Calculated properties

Formula; Symmetry; Case; Functional; Remark; Result
RhTi2; I4/mmm; at 7.5 GPa; PBEsol; -; "electronic DOS in a window of about ±0.2 eV centered on the Fermi energy 0.436 states/eV per atom; avg. Fermi velocity vF 4.480 10⁵ m/s"
NiZr2Si2; Immm; on the lattice of Zr2PdSi2; MS1; -; electronic DOS in a window of about ±0.2 eV centered on the Fermi energy 0.749 states/eV per atom
Cu2AgNi; P2/m; -1% biaxial strain in the (100) plane; SCAN; -; "electronic DOS in a window of about ±0.2 eV centered on the Fermi energy 0.491 states/eV per atom; avg. Fermi velocity vF 5.204 10⁵ m/s; energy relative to the unstrained structure 3.555 meV atom⁻¹; average in-plane stress (σxx + σyy)/2 (tensile > 0) -3.439 GPa"
hexagonal C40 TiSi2; -; at 1.5 GPa; r2SCAN; -; electronic DOS in a window of about ±0.2 eV centered on the Fermi energy 0.365 states/eV per atom
MoO3; P6/mmm; -; WC; -; "electronic DOS in a window of about ±0.2 eV centered on the Fermi energy 0.169 states/eV per atom; avg. Fermi velocity vF 6.249 10⁵ m/s"
BiIn; P4/nmm; +1.6% biaxial strain in the (110) plane; HSE12; doubtful: the k-mesh, or the interpolation on it, may be too coarse; electronic DOS in a window of about ±0.2 eV centered on the Fermi energy 0.106 states/eV per atom
Pd2PtC2; C2; -4.5% biaxial strain in the (010) plane; PBEsol; -; "electronic DOS in a window of about ±0.2 eV centered on the Fermi energy 0.391 states/eV per atom; energy relative to the unstrained structure 33.19 meV atom⁻¹; average in-plane stress (σxx + σyy)/2 (tensile > 0) -10.43 GPa"
Al5PtNi2; I4/mmm; -; HSE06; -; electronic DOS in a window of about ±0.2 eV centered on the Fermi energy 0.179 states/eV per atom